DFT results

Calculations on CuZr$_{2}$Ge$_{4}$ [Cmcm, no. 63] (c < a < b setting) with r2SCAN yield an a of 3.795 angstrom, a b-axis length of 33.646 angstrom and a c lattice constant of 3.776 angstrom. With r²SCAN-D4//ωB97X-D3(BJ), we obtain for e + F$_{3}$NO → O + NF$_{3}$+ + 2e (dissociative ionization, gas phase) (remark: not checked against measurements) a reaction threshold energy from thermochemistry at 0 K of 15.56 eV. Calculations on the reaction HfCl3* + F* → Hf vacancy + HfFCl3(g) at a top Hf atom (originally bonded to 6 F) on HfF4(100) (1.52 nm² cell) with HSE06-D3(BJ)//r²SCAN+rVV10 (remark: not checked against measurements; a state may be metastable) yield an E$_{des}$(etch product) of 2.70 eV. With r²SCAN with semicore states, we obtain for an In atom (bonded to 6 O at 2.05 to 2.39 Å) in amorphous 3:1:2 indium-gallium-zinc oxide (sample 3, generated by quenching, no defect introduced) (remark: such values missed their lab check, which had only other elements; a learned potential made the glass) a quadrupole coupling constant C_Q of ¹¹⁵In of -298 MHz.